We ran r²SCAN+rVV10 on ClF3 over W(110) half covered by a (2×1) O adlayer in threefold hollows (coverage 0.88 per nm², reacted: split into Cl (on W) and 3 × F (on W), 3 Cl-F bonds opened) and found that its d_min(Cl_ads-W_surf) is 2.47 Å and its d_min(F_ads-W_surf) is 2.06 Å.